First-principles data

Formula	Symmetry	Case	Functional	Remark	γ$_{surf}$ [J/m²]
IrRhIn$_{2}$	Fm$\bar{3}$m	(110)-oriented surface, thickness t = 4.5 Å	DFT (PBEsol)	-	1.45
YNi2Zn	Pmma	(001) surface, 19.6 Å film	PET-OMat-S (machine-learned potential)	-	0.79
AgCu$_{3}$	P4/mmm	(110)-oriented surface, thickness t = 11.4 Å	hybrid DFT (HSE06)	doubtful: it includes the strain energy of another functional's geometry	1.14
MoPt2Cu	P4/mmm	(110) surface, 5.8 Å film	PET-OMat-S (machine-learned potential)	-	2.28
La$_{3}$NTeSe	P2$_{1}$/m	(010)-oriented surface, thickness t = 8.4 Å	r2SCAN+SOC	doubtful: it includes the strain energy of another functional's geometry	0.85
Ti$_{4}$GeC$_{2}$Bi	P$\bar{6}$m2	(11$\bar{2}$0)-oriented surface, thickness t = 7.9 Å	DFT (r2SCAN)	-	1.75
Zr$_{2}$Mo$_{3}$Ge$_{4}$	P2$_{1}$/c	(010)-oriented surface, thickness t = 10.2 Å	vdW-DF2	doubtful: it includes the strain energy of another functional's geometry	1.24
Sr$_{2}$Cu	Pnma	(010)-oriented surface, thickness t = 8.6 Å	SOGGA	doubtful: it includes the strain energy of another functional's geometry	0.61
AgInZrTe$_{3}$	P2$_{1}$/m	(010)-oriented surface, thickness t = 4.1 Å	hybrid DFT (HSE06)	doubtful: it includes the strain energy of another functional's geometry	0.21
KIrF$_{6}$	R$\bar{3}$m	(11$\bar{2}$0)-oriented surface, thickness t = 7.6 Å	DFT (PBEsol)	-	0.06
TiPd4	I4/m	(110) surface, 4.4 Å film	r2SCAN-L	doubtful: it includes the strain energy of another functional's geometry	1.74
YAuBi$_{2}$	P4/nmm	(100)-oriented surface, thickness t = 9.2 Å	DFT (PBEsol)	-	0.76
Pr$_{2}$O$_{2}$Te	I4/mmm	(101)-oriented surface, thickness t = 3.8 Å	DFT (PBEsol)	-	0.77
Zr4AuGa	P4/mcc	(101) surface, 6.3 Å film	r2SCAN+SOC	doubtful: it includes the strain energy of another functional's geometry	1.71
PtAg	R-3m	(10-11) surface, 7.2 Å film	DFT (PBEsol)	-	1.61
TiHfCN	P4/mmm	(110)-oriented surface, thickness t = 8.8 Å	DFT (PBEsol)	-	1.69